Task: estimate the vdW-DF3-opt2 result for TiNbWAl (space group F-43m).
Answer: density of states within about 0.2 eV of the Fermi energy 0.345 states/eV per atom and average v_F 1.933 10⁵ m/s

Q: What does rMS-RPBEl give for IrAl3 (space group #194)?
A: The density of states within about 0.2 eV of the Fermi energy is 0.234 states/eV per atom.

Task: estimate the hybrid DFT (HSE06) result for the (11-20) surface of BaRh2In (space group R-3m) (4.6 Å film).
Answer: density of states within about 0.2 eV of the Fermi energy 0.711 states/eV per atom

Task: estimate the DFT (PBEsol) result for a (001)-cut slab of ScGe (thickness ≈ 10 Å, Lu substituted for the outermost Sc).
Answer: density of states within about 0.2 eV of the Fermi energy 0.676 states/eV per atom

Task: estimate the vdW-DF3-opt1 result for the (110) face of Y5Zn (space group #123) (film thickness 10.0 Å).
Answer: density of states within about 0.2 eV of the Fermi energy 1.686 states/eV per atom

Q: What does DFT (PBEsol) give for the (100) face of Sc3Pd2 (space group #127) (film thickness 7.3 Å)?
A: The density of states within about 0.2 eV of the Fermi energy is 1.252 states/eV per atom.

Q: What does DFT (PBEsol) give for TaIrRh (space group #194)?
A: The density of states within about 0.2 eV of the Fermi energy is 0.693 states/eV per atom, the G_H is 114.2 GPa, the Hill-averaged Young's modulus is 304.1 GPa, the C11 is 503.9 GPa, the C12 is 266.7 GPa and the C13 is 160.2 GPa.

Q: What does DFT (PBEsol) give for CrMn2Ni (space group #123) (remark: doubtful)?
A: The density of states within about 0.2 eV of the Fermi energy is 0.902 states/eV per atom, the average v_F is 2.077 10⁵ m/s, the electron spin polarization in an energy window around E_F is -50.37 %, the G_H is 79.18 GPa, the Hill-averaged Young's modulus is 206.6 GPa and the C11 is 227.5 GPa.